Q: What does DFT (r2SCAN) give for a neutral vacancy on the scandium sublattice (V_Sc) (4-fold site) in Sc4BiS2 in P21/m (28-atom cell)?
A: The mean outward displacement of first-shell atoms from the defect site is 0.029 angstrom and the largest displacement of a host atom is 0.095 angstrom.

Q: What does DFT (r2SCAN) give for a neutral titanium-on-niobium antisite defect (Ti_Nb) in TiNb2Sb in P42/mmc (32-atom cell)?
A: The mean outward displacement of first-shell atoms from the defect site is -0.001 angstrom and the largest displacement of a host atom is 0.024 angstrom.

Q: What does DFT (r2SCAN) give for a neutral vacancy on the selenium sublattice (V_Se) (next to 1 Cd and 3 Mg) in Mg2Cd5Se2Te5 in Cm (42-atom cell)?
A: The mean outward displacement of first-shell atoms from the defect site is 0.023 angstrom and the largest displacement of a host atom is 0.941 angstrom.

Q: What does DFT (r2SCAN) give for a neutral vacancy on the carbon sublattice (V_C) (next to 4 Ti and 2 W) in WTiC2 in Pmm2 (32-atom cell)?
A: The mean outward displacement of first-shell atoms from the defect site is 0.086 angstrom and the largest displacement of a host atom is 0.106 angstrom.

Q: What does DFT (r2SCAN) give for a neutral vacancy on the oxygen sublattice (V_O) (4-fold site) in BaAlP2O8 in P-3m1 (36-atom cell)?
A: The mean outward displacement of first-shell atoms from the defect site is 0.510 angstrom and the largest displacement of a host atom is 0.510 angstrom.

Task: estimate the r²SCAN+D3(BJ) result for a neutral vacancy on the selenium sublattice (V_Se) (site 2 of 4) in InBi4Se7 in P-3m1 (36-atom cell).
Answer: mean outward displacement of first-shell atoms from the defect site -0.302 angstrom and largest displacement of a host atom 0.305 angstrom

Task: estimate the DFT (r2SCAN) result for a neutral vacancy on the carbon sublattice (V_C) (site 1 of 2) in Ge3C2 in I-4m2 (50-atom cell).
Answer: mean outward displacement of first-shell atoms from the defect site -0.157 angstrom and largest displacement of a host atom 0.268 angstrom

Task: estimate the DFT (r2SCAN) result for a neutral Ti-on-Te antisite (3-fold site) in Ti4SnTe8 in I-4m2 (26-atom cell).
Answer: mean outward displacement of first-shell atoms from the defect site -0.330 angstrom and largest displacement of a host atom 0.408 angstrom

Q: What does DFT (r2SCAN) give for a neutral vacancy on the copper sublattice (V_Cu) (site 1 of 5) in NiCu15 in P-6m2 (48-atom cell)?
A: The mean outward displacement of first-shell atoms from the defect site is -0.023 angstrom and the largest displacement of a host atom is 0.026 angstrom.

Q: What does DFT (r2SCAN) give for a neutral vacancy on the silicon sublattice (V_Si) in ThSi2 in P6/mmm (24-atom cell)?
A: The mean outward displacement of first-shell atoms from the defect site is -0.083 angstrom and the largest displacement of a host atom is 0.083 angstrom.

Q: What does DFT (r2SCAN) give for a neutral nickel-on-zinc antisite defect (Ni_Zn) (next to 10 Zn) in YNiZn11 in P-1 (26-atom cell)?
A: The mean outward displacement of first-shell atoms from the defect site is -0.065 angstrom and the largest displacement of a host atom is 0.116 angstrom.

Task: estimate the DFT (r2SCAN) result for a neutral magnesium-on-sulfur antisite defect (Mg_S) (next to 3 Mg and 3 Pb) in MgPb3S4 in R-3m (32-atom cell).
Answer: mean outward displacement of first-shell atoms from the defect site 0.101 angstrom and largest displacement of a host atom 0.473 angstrom

Q: What does DFT (r2SCAN) give for a neutral P vacancy (next to 3 Ga and 1 In) in In2Ga2P3Sb in P1 (32-atom cell)?
A: The mean outward displacement of first-shell atoms from the defect site is -0.187 angstrom and the largest displacement of a host atom is 1.315 angstrom.

Q: What does r²SCAN+D3(BJ) give for a neutral vacancy on the titanium sublattice (V_Ti) in ZrTiSnS6 in P3m1 (36-atom cell)?
A: The mean outward displacement of first-shell atoms from the defect site is 0.028 angstrom and the largest displacement of a host atom is 0.122 angstrom.

Q: What does DFT (r2SCAN) give for a neutral Ti vacancy in SrLaTi2O6 in I-42m (40-atom cell)?
A: The mean outward displacement of first-shell atoms from the defect site is 0.136 angstrom and the largest displacement of a host atom is 0.372 angstrom.

Q: What does DFT-PBEsol give for a neutral vacancy on the gallium sublattice (V_Ga) (9-fold site) in Mg2Ga5 in I4/mmm (28-atom cell)?
A: The mean outward displacement of first-shell atoms from the defect site is -0.243 angstrom and the largest displacement of a host atom is 0.729 angstrom.

Q: What does DFT (r2SCAN) give for a neutral nickel-on-iridium antisite defect (Ni_Ir) in CaIrNi in C2/m (36-atom cell)?
A: The mean outward displacement of first-shell atoms from the defect site is -0.017 angstrom and the largest displacement of a host atom is 0.044 angstrom.

Task: estimate the DFT-PBEsol result for a neutral Ni vacancy (site 2 of 3) in MgNi2O4 in C2/m (28-atom cell).
Answer: mean outward displacement of first-shell atoms from the defect site 0.201 angstrom and largest displacement of a host atom 0.494 angstrom

Q: What does DFT-PBEsol give for a neutral vacancy on the tellurium sublattice (V_Te) (5-fold site) in Y2PbTe4 in P-1 (35-atom cell)?
A: The mean outward displacement of first-shell atoms from the defect site is -0.069 angstrom and the largest displacement of a host atom is 0.472 angstrom.

Task: estimate the DFT (r2SCAN) result for a neutral aluminum-on-scandium antisite defect (Al_Sc) (8-fold site) in Sc3Cu2Al in P4/mmm (24-atom cell).
Answer: mean outward displacement of first-shell atoms from the defect site -0.104 angstrom and largest displacement of a host atom 0.110 angstrom

Q: What does DFT-PBEsol give for a neutral vacancy on the osmium sublattice (V_Os) in HfOsAs in P31m (27-atom cell)?
A: The mean outward displacement of first-shell atoms from the defect site is -0.016 angstrom and the largest displacement of a host atom is 0.250 angstrom.

Q: What does DFT-PBEsol give for a neutral Mn vacancy in TaMnIrRh in I-4m2 (32-atom cell)?
A: The mean outward displacement of first-shell atoms from the defect site is -0.026 angstrom and the largest displacement of a host atom is 0.135 angstrom.

Task: estimate the DFT-PBEsol result for a neutral vacancy on the palladium sublattice (V_Pd) (site 1 of 5) in Mn3Pd12Sb in P4/mmm (32-atom cell).
Answer: mean outward displacement of first-shell atoms from the defect site -0.045 angstrom and largest displacement of a host atom 0.072 angstrom

Q: What does DFT (r2SCAN) give for a neutral vacancy on the tin sublattice (V_Sn) (next to 1 Ge, 2 Si and 1 Sn) in Sn5Ge4Si7 in Pm (32-atom cell)?
A: The mean outward displacement of first-shell atoms from the defect site is -0.642 angstrom and the largest displacement of a host atom is 2.457 angstrom.

Q: What does DFT (r2SCAN) give for a neutral vacancy on the iridium sublattice (V_Ir) in Ta2IrGa3 in P63/mmc (36-atom cell) (remark: doubtful: the result may have an error that comes from the set-up or the analysis)?
A: The mean outward displacement of first-shell atoms from the defect site is -0.207 angstrom.

Q: What does DFT (r2SCAN) give for a neutral tin-on-silicon antisite defect (Sn_Si) (site 4 of 5) in Sn2Si5C in Pm (32-atom cell)?
A: The mean outward displacement of first-shell atoms from the defect site is 0.310 angstrom and the largest displacement of a host atom is 0.485 angstrom.

Q: What does DFT (r2SCAN) give for a neutral platinum-on-silicon antisite defect (Pt_Si) (4-fold site) in Sr2Pt4Si3 in C2 (36-atom cell)?
A: The mean outward displacement of first-shell atoms from the defect site is 0.175 angstrom.

Task: estimate the DFT (r2SCAN) result for a neutral platinum-on-molybdenum antisite defect (Pt_Mo) in MoPt2Ag in P4/mmm (32-atom cell).
Answer: mean outward displacement of first-shell atoms from the defect site 0.015 angstrom and largest displacement of a host atom 0.020 angstrom

Task: estimate the DFT (r2SCAN) result for a neutral vacancy on the indium sublattice (V_In) in BaInP in P4/nmm (24-atom cell).
Answer: mean outward displacement of first-shell atoms from the defect site 0.057 angstrom and largest displacement of a host atom 0.404 angstrom

Q: What does DFT (r2SCAN) give for a neutral zirconium-on-chromium antisite defect (Zr_Cr) (11-fold site) in ZrCr6P4 in P-6m2 (33-atom cell)?
A: The mean outward displacement of first-shell atoms from the defect site is 0.081 angstrom and the largest displacement of a host atom is 0.171 angstrom.

Task: estimate the DFT (r2SCAN) result for a neutral vacancy on the manganese sublattice (V_Mn) (site 2 of 2) in Rb2Mn3Se4 in Ibam (36-atom cell) (remark: not the ground state).
Answer: mean outward displacement of first-shell atoms from the defect site 0.200 angstrom and largest displacement of a host atom 0.311 angstrom

Task: estimate the DFT (r2SCAN) result for a neutral P-on-Al antisite (site 4 of 5) in InAl5P3Sb3 in P3m1 (48-atom cell).
Answer: mean outward displacement of first-shell atoms from the defect site 0.026 angstrom and largest displacement of a host atom 0.071 angstrom